When a top Si atom (originally bonded to 3 O and 1 F) carrying 1 acac (the surface has 1 F fewer) on a-SiO2 surface, F surface density 4.1 nm⁻² (lateral cell area of 1.45 nm²) is calculated with r2SCAN+rVV10 (remark: a state may be metastable; one patch of a glass that a learned potential made), the net Bader charge on the Si atom is 3.36 e, the total ligand charge from Bader analysis is -0.81 e, the outward displacement Δz of the silicon atom is -0.06 Å, the shortest Si-surface bond distance, d_min is 1.64 Å and the number of remaining Si–surface bonds is 3. We ran LAK on r2SCAN geometries on a Ga atom (with a share of the trapped electrons; neighbours O at 1.87, 1.89 and 1.90 Å; nearest metal In at 2.57 Å; 3.64 Å from the defect) at interstitial H (charge -1; as a hydroxyl; nearest metals Ga at 2.3 Å, In at 2.7 Å, Ga at 2.9 Å, In at 2.9 Å and Ga at 2.9 Å) in amorphous InGaZnO_x (In/Ga/Zn molar ratio 2/2/1) (remark: such values missed their lab check; a learned potential made the glass; metals trap two of the electrons, and in HSE06 such forms are almost never as stable as charge +1) and found that its NQCC C_Q for Ga-71 is -22.9 MHz and its EFG asymmetry parameter η is 0.44. When SiBr2I2* → SiBrI2* + Br* on Si-terminated TiSi(210) (b < c < a) is calculated with RPBE//rev-vdW-DF2 (remark: an adsorbate has partly split; an earlier saddle may be higher; it probably has a faster way to split; the saddle is mainly another motion than the bond's breaking), the ETS − EIS, with the adsorbed reactant as initial state is 0.07 eV. When a free-standing (110) film of 8 cation layers cut from monoclinic (P21/c) Hf0.5Zr0.5O2 (Hf and Zr in alternate planes, at -3% biaxial strain, bare) is calculated with r2SCAN+rVV10 (remark: not checked against measurements), the average nearest-neighbour bond length in cation plane 1 starting from the higher-vacuum-level face is 2.050 Å, the average nearest-neighbour bond length in cation plane 2 starting from the higher-vacuum-level face is 2.110 Å, the average nearest-neighbour bond length in cation plane 3 starting from the higher-vacuum-level face is 2.111 Å, the average nearest-neighbour bond length in cation plane 4 starting from the higher-vacuum-level face is 2.114 Å, the average nearest-neighbour bond length in cation plane 5 starting from the higher-vacuum-level face is 2.115 Å and the average nearest-neighbour bond length in cation plane 6 starting from the higher-vacuum-level face is 2.110 Å. We ran r2SCAN+rVV10 on polar orthorhombic (Pca21) ZrO2 with Sc on 3.12% of the cation sites and V on 3.12% of the cation sites (σ = 0, single SQS configuration, Zr30ScVO64) and found that its cell volume per cation is 33.86 Å³ and its mean polar shift of the anions from ideal fluorite positions is 0.265 Å. We ran r2SCAN meta-GGA on an P atom inserted into amorphous TiN (largest-void insertion with ionic relaxation, mean of the per-site values) (remark: not checked against measurements; a learned potential made the glass) and found that its solution energy with bulk phosphorus as the reference state is -0.54 eV. When a Mn-for-Ga substitution in InGaZnO4 [P2/m] (Ga and Zn ordered in rows, charge +2, spin 1, about Cs symmetry, nucleus: Ga with 5 O at 1.85 to 2.09 Å, 3.35 Å from the atom with the most spin, mean of 2 alike) is calculated with DD-PBE0 on HSE06 geometries, the CQ(⁶⁹Ga) is 31.1 MHz and the net unpaired spin inside the atomic Voronoi polyhedron is 0.001 electrons. When a Zn atom (bonded to 4 O; 2.50 Å from the defect) at an O vacancy holding two H (charge +2; as one H on metal and a hydroxyl; the missing O was bonded to 1 In and 3 Zn; nearest metals Zn at 1.9 Å, Zn at 2.0 Å, Zn at 2.4 Å, In at 2.6 Å and Ga at 3.1 Å) in amorphous InGaZnO_x (In/Ga/Zn molar ratio 1/1/4) is calculated with r2SCAN meta-GGA (remark: such values missed their lab check; a learned potential made the glass), the ⁶⁷Zn C_Q is -20.0 MHz and the EFG asymmetry parameter η is 0.57.